DFT results

At the rev-vdW-DF2 level, substitutional Cl at the Co site 3.0 Å below the Co/Si-terminated CoSi(100) surface (Cl shifts off the site during geometry optimization) (remark: this method missed its lab check on pure metals; the clean slab may be magnetic) shows a substitution energy with Cl referenced to HCl(g) − ½ H2(g) and Co to ferromagnetic bulk Co of 5.07 eV.
According to BEEF-vdW on rescaled rev-vdW-DF2 geometries, a single As_Si defect 1.9 Å beneath the Si-terminated TaSi2(10-12) surface (remark: the same calculation in rev-vdW-DF2 missed its lab check on pure metals) has an energy change on replacing one silicon atom with arsenic drawn from gaseous AsH3 less 3/2 H2, the removed atom going to solid silicon of -0.26 eV and an E_segr from a like site at 4.2 Å depth to this site (negative if exothermic) of -0.14 eV.
At the RPBE on rescaled rev-vdW-DF2 geometries level, Cl in place of one Rh atom 0.7 Å below the stepped Rh(211) surface (Cl relaxes off the site) (remark: the same calculation in rev-vdW-DF2 missed its lab check on pure metals; metastable, as the impurity lies lower away from the site) shows a substitutional formation energy E_f (μ_Cl from gaseous HCl minus 1/2 H2, μ_Rh from bulk solid Rh) of 0.40 eV and an E_segr from a like site at 4.5 Å depth to this site (negative if exothermic) of -3.57 eV.
According to RPBE on rescaled rev-vdW-DF2 geometries, a single N-for-Ti substitution 1.8 Å under the terminating Si plane of C54 TiSi2(111) (a < b < c setting, N relaxes off-site) (remark: the same calculation in rev-vdW-DF2 missed its lab check on pure metals; the clean surface is partly reconstructed; metastable, as the impurity lies over 1 eV lower away from the site) has an energy change on replacing one titanium atom with nitrogen drawn from gaseous NH3 less 3/2 H2, the removed atom going to solid titanium of 4.64 eV and an E_segr from a like site at 4.7 Å depth to this site (negative if exothermic) of 0.00 eV.
According to RPBE on rescaled rev-vdW-DF2 geometries, Ga in place of one Ru atom 0.8 Å below the stepped Ru(10-15) surface (remark: the same calculation in rev-vdW-DF2 missed its lab check on pure metals) has an energy change on replacing one ruthenium atom with gallium drawn from gaseous GaH3 less 3/2 H2, the removed atom going to solid ruthenium of -2.42 eV and an E_segr from a like site at 3.9 Å depth to this site (negative if exothermic) of -1.15 eV.
According to RPBE on rescaled rev-vdW-DF2 geometries, W substituting for one Mo atom at a depth of 2.4 Å in Si-terminated hexagonal MoSi2(10-11) (remark: the same calculation in rev-vdW-DF2 missed its lab check on pure metals) has an energy to replace one molybdenum atom with tungsten using the elemental solids as reservoirs of 0.53 eV and an E_segr from a like site at 4.6 Å depth to this site (negative if exothermic) of 0.03 eV.
According to BEEF-vdW on rescaled rev-vdW-DF2 geometries, substitutional N at the Ni site 3.3 Å below the Ni/Si-terminated NiSi(010) surface (N relaxes to an off-site position, axes chosen so that b < a < c) (remark: the same calculation in rev-vdW-DF2 missed its lab check on pure metals) has an energy to replace one nickel atom with nitrogen, referred to gaseous NH3 less 3/2 H2 and to ferromagnetic solid nickel of 2.72 eV and an E_segr from a like site at 5.0 Å depth to this site (negative if exothermic) of -0.28 eV.
At the r2SCAN+rVV10 on rescaled rev-vdW-DF2 geometries level, a single manganese atom substituted into the copper lattice 3.7 Å beneath the (110) face (remark: the same calculation in rev-vdW-DF2 missed its lab check on pure metals) shows a substitutional defect formation energy E_f (μ_Mn from the isolated atom, μ_Cu from the elemental solid) of -3.30 eV.
According to r2SCAN+rVV10 on rescaled rev-vdW-DF2 geometries, the Ti_Co defect 0.2 Å beneath the Al/Co-terminated (110) surface of CoAl (remark: the same calculation in rev-vdW-DF2 missed its lab check on pure metals; the slab may have a lower magnetic state) has a formation energy of substitutional Ti on the Co site, referenced to solid Ti and ferromagnetic solid Co of 0.35 eV and an E_segr from a like site at 4.1 Å depth to this site (negative if exothermic) of -1.46 eV.
At the r2SCAN+rVV10 on rescaled rev-vdW-DF2 geometries level, a single silver atom substituted into the palladium lattice 3.9 Å beneath the (100) face (remark: the same calculation in rev-vdW-DF2 missed its lab check on pure metals) shows an energy to replace one palladium atom with silver using the elemental solids as reservoirs of -0.06 eV.
At the BEEF-vdW on rescaled rev-vdW-DF2 geometries level, Pd in place of one Sc atom 2.6 Å below the Al/Sc-terminated Al3Sc(111) surface (remark: the same calculation in rev-vdW-DF2 missed its lab check on pure metals) shows an energy to replace one scandium atom with palladium using the elemental solids as reservoirs of 0.67 eV and an E_segr from a like site at 4.9 Å depth to this site (negative if exothermic) of -0.57 eV.
At the r2SCAN+rVV10 on rescaled rev-vdW-DF2 geometries level, substitutional Sc at the Al site 4.2 Å below the Al/Ni-terminated NiAl(110) surface (remark: the same calculation in rev-vdW-DF2 missed its lab check on pure metals) shows an energy to replace one aluminum atom with scandium using the elemental solids as reservoirs of 0.72 eV.
At the RPBE on rescaled rev-vdW-DF2 geometries level, substitutional W at a top-layer Si site of the Si-terminated IrSi(011) surface (c > a > b cell setting) (remark: the same calculation in rev-vdW-DF2 missed its lab check on pure metals) shows an energy to replace one silicon atom with tungsten using the elemental solids as reservoirs of 2.92 eV.
At the rev-vdW-DF2 level, one aluminum atom incorporated on the niobium sublattice of NbSi2 at 1.2 Å below the silicon-terminated (10-12) face (remark: this method missed its lab check on pure metals) shows an energy to replace one niobium atom with aluminum using the elemental solids as reservoirs of 1.44 eV and an E_segr from a like site at 4.1 Å depth to this site (negative if exothermic) of -1.59 eV.
According to RPBE on rescaled rev-vdW-DF2 geometries, Sb in place of one Ir atom in the top plane of the Ir(100) surface (remark: the same calculation in rev-vdW-DF2 missed its lab check on pure metals; the real surface reconstructs, unlike this one) has an energy change on replacing one iridium atom with antimony drawn from gaseous SbH3 less 3/2 H2, the removed atom going to solid iridium of -2.49 eV and an E_segr from a like site at 3.8 Å depth to this site (negative if exothermic) of -2.80 eV.
According to r2SCAN+rVV10 on rescaled rev-vdW-DF2 geometries, a single titanium atom substituted into the platinum lattice 4.6 Å beneath the (111) face (remark: the same calculation in rev-vdW-DF2 missed its lab check on pure metals) has an energy to replace one platinum atom with titanium using the elemental solids as reservoirs of -4.29 eV.
According to rev-vdW-DF2, the Al/Rh-terminated (110) face of RhAl with one silicon atom substituted at a top-layer aluminum site (remark: this method missed its lab check on pure metals) has an energy to replace one aluminum atom with silicon using the elemental solids as reservoirs of 0.29 eV and an E_segr from a like site at 4.3 Å depth to this site (negative if exothermic) of -0.45 eV.
According to RPBE on rescaled rev-vdW-DF2 geometries, Ti in place of one Si atom 4.5 Å below the Si-terminated CoSi2(111) surface (remark: the same calculation in rev-vdW-DF2 missed its lab check on pure metals; the thin clean slab is slightly more stable with its upper planes slid) has an energy to replace one silicon atom with titanium using the elemental solids as reservoirs of -0.13 eV and an E_segr from a like site at 6.1 Å depth to this site (negative if exothermic) of 0.04 eV.
At the RPBE on rescaled rev-vdW-DF2 geometries level, substitutional Pt on one Si site 0.5 Å below the Si-terminated (112) surface of tetragonal WSi2 (remark: the same calculation in rev-vdW-DF2 missed its lab check on pure metals) shows an energy to replace one silicon atom with platinum using the elemental solids as reservoirs of -0.64 eV and an E_segr from a like site at 4.4 Å depth to this site (negative if exothermic) of -2.49 eV.
According to r2SCAN+rVV10 on rescaled rev-vdW-DF2 geometries, a single P_Al defect 2.8 Å beneath the Al-terminated RuAl(100) surface (remark: the same calculation in rev-vdW-DF2 missed its lab check on pure metals) has an energy change on replacing one aluminum atom with phosphorus drawn from gaseous PH3 less 3/2 H2, the removed atom going to solid aluminum of 0.12 eV and an E_segr from a like site at 5.8 Å depth to this site (negative if exothermic) of 0.41 eV.
At the BEEF-vdW on rescaled rev-vdW-DF2 geometries level, a single B_Si defect 5.1 Å beneath the Si-terminated PtSi(011) surface (c > a > b cell setting) (remark: the same calculation in rev-vdW-DF2 missed its lab check on pure metals) shows an energy change on replacing one silicon atom with boron drawn from gaseous BH3 less 3/2 H2, the removed atom going to solid silicon of 0.49 eV.
At the r2SCAN+rVV10 on rescaled rev-vdW-DF2 geometries level, a single nickel atom substituted into the aluminum lattice 2.4 Å beneath the (111) face (remark: the same calculation in rev-vdW-DF2 missed its lab check on pure metals) shows an E_sub (Ni replacing Al, vs. solid Al and FM solid Ni) of -0.64 eV and an E_segr from a like site at 4.7 Å depth to this site (negative if exothermic) of 0.04 eV.
At the RPBE on rescaled rev-vdW-DF2 geometries level, a single indium atom substituted into the molybdenum lattice 4.6 Å beneath the (100) face (remark: the same calculation in rev-vdW-DF2 missed its lab check on pure metals) shows an energy change on replacing one molybdenum atom with indium drawn from gaseous InH3 less 3/2 H2, the removed atom going to solid molybdenum of -0.23 eV.
According to r2SCAN+rVV10 on rescaled rev-vdW-DF2 geometries, S in place of one Ru atom 0.2 Å below the Ru/Si-terminated CsCl-type RuSi(110) surface (S relaxes off the site) (remark: the same calculation in rev-vdW-DF2 missed its lab check on pure metals) has a substitution energy ΔE_sub (S reservoir: H2S gas minus H2, Ru reservoir: solid Ru) of 0.47 eV and an E_segr from a like site at 4.2 Å depth to this site (negative if exothermic) of -4.33 eV.